ZnSnAsP (011) (I2$_{1}$2$_{1}$2$_{1}$, no. 24) by r²SCAN+rVV10 => γ$_{surf}$ 0.87 J m-2
TaRu (P4/mmm) by r²SCAN => formation energy per atom -0.35 eV per atom
Mg$_{2}$SnSiN$_{4}$ (I$\bar{4}$2m, no. 121), temperature: 300 by Boltzmann equation in PET-MAD, on a structure that the potential relaxed and DFT didn't => mean phonon thermal conductivity κ$_{ph}$ at room temperature from the Peierls-Boltzmann equation with a learned interatomic potential 49.82 W m⁻¹ K⁻¹, lattice thermal conductivity (LTC) along the highest-LTC direction, MLFF-based BTE, 300 K 53.59 W m⁻¹ K⁻¹, lowest principal lattice thermal conductivity (LTC) at room temperature from a phonon BTE calculation with a machine learning potential (MLP) 42.29 W m⁻¹ K⁻¹, κ$_{ph}$ anisotropy ratio (max/min, 300 K, MLFF + BTE) 1.27, isotropic average of κ$_{l}$ at room temperature in the absence of isotopic disorder (MLFF-based Boltzmann transport calculation) 55.96 W m⁻¹ K⁻¹, average phonon linewidth-to-frequency ratio at room temperature from the Boltzmann transport equation with a machine-learned interatomic potential 0.34 %
Li$_{2}$CuSn$_{2}$ (I4$_{1}$/amd, no. 141) by r²SCAN+rVV10 => lowest intraband plasma frequency over all polarization directions 4.74 eV, maximum plasma frequency over all directions 5.35 eV, plasma frequency along the a axis 5.35 eV, b-axis plasma energy ħω_p 5.35 eV, unscreened plasma frequency along c 4.74 eV, √⟨v_F²⟩ 8.63 10⁵ m/s